Compound & Space group & System & lab value & Theory & Remark & Result \\
\hline
Mg6CdZnTe8 & P4/mmm & - & - & BLYP & doubtful: it includes the strain energy of another functional's geometry & formation energy -0.7 eV per atom \\
SrInAlTe2Se2 & #30 & - & - & r²SCAN & - & average electronic part of the relative permittivity 6.317; orientationally averaged refractive index in the long-wavelength limit 2.513 \\
Pb3Sn3Se2S4 & #1 & - & - & BEEF-vdW & - & hole effective mass (harmonic mean over directions) 0.482 m0; formation energy referenced to the R3m phases of PbSnSe2 and PbSnS2 3.544 meV atom⁻¹ \\
ordered PbSe0.5Te0.5 & #25 & ε_[010] = +1.6%, uniaxial & - & HSE06 & - & average volume per atom 33 Å³/atom \\
InGa3P3Sb & P3m1 & - & - & r²SCAN+rVV10+SOC & - & average volume per atom 23 Å³/atom \\
ordered InP0.25Sb0.75 & #160 & (0001) in-plane biaxial strain of -4.5%, no out-of-plane cell relaxation & - & r²SCAN & - & average distance from each atom to its closest neighbor 2.654 angstrom; shortest Sb nearest-neighbour distance 2.720 angstrom; maximum distance from Sb to its first-shell neighbors 2.781 angstrom \\
ordered Sn0.5Si0.5O2 & #65 & at a pressure of 10 GPa & - & GGA-PBEsol & - & lowest zone-centre optic mode frequency (negative when imaginary) 104.4 1/cm; κl,avg (300 K) 38.57 W m⁻¹ K⁻¹; lattice thermal conductivity (κxx + κyy + κzz)/3 at 300 K with one isotope per element 40.25 W m⁻¹ K⁻¹ \\
BeMgCd2Te4 & P-42m & - & - & r²SCAN & - & average electronic part of the relative permittivity 6.709; orientationally averaged refractive index in the long-wavelength limit 2.590; birefringence Δn (ne − no) 0.025 \\
MgLu2SiO6 & #87 & - & - & MACE-MPA-0 (machine-learned potential) & without LO-TO splitting & highest phonon wavenumber at q = 0 (without LO–TO splitting) 802 1/cm \\
La2NiZn & #38 & biaxial ε∥ = +1.5%, (001) plane & - & HSE06 & - & DOS within ~0.2 eV of EF 0.736 states/eV per atom; average Fermi velocity 2.611 10⁵ m/s; strain energy 2.253 meV atom⁻¹; average of the two in-plane principal stresses (tension taken as positive) 0.852 GPa \\
Ga2O3 & R-3 & - & Ga2O3 (β, C2/m): smallest direct gap 4.9 eV (ARPES) & HSE06 & - & calculated min. direct gap 4.782 eV \\
ordered Mg0.5Cd0.5O & #122 & - & - & r²SCAN50 & - & calculated min. direct gap 5.742 eV \\
ordered LiMg0.5Cd0.5 & #225 & - & - & vdW-DF-cx & - & DOS within ~0.2 eV of EF 0.348 states/eV per atom; average Fermi velocity 9.927 10⁵ m/s \\
PbSi3CGe3 & #160 & - & - & GGA-PBEsol & - & average volume per atom 21 Å³/atom \\
tetragonal SrZrO3 & #140 & - & SrZrO3 (Pnma): formation enthalpy -1767.3 kJ/mol (298 K) & GGA-PBEsol & doubtful: two programs disagree under PBEsol & formation energy -3.4 eV per atom \\
ScRu3C & #221 & - & - & HSE06 & - & DOS within ~0.2 eV of EF 0.296 states/eV per atom \\